DFT results

Calculations on MnReRh4Al6 (I4/mmm, #139) with DFT-LDA (remark: doubtful: it includes the strain energy of another functional's geometry) yield an energy of mixing from MnRh2Al3 and ReRh2Al3 in the P4/mmm structure of -15.74 meV/atom.